Computed values

According to GGA-PBEsol, the (11-21) surface of MgNi3Rh3P4 (P-6m2) (no spin) has a surface energy of 1.55 J/m2.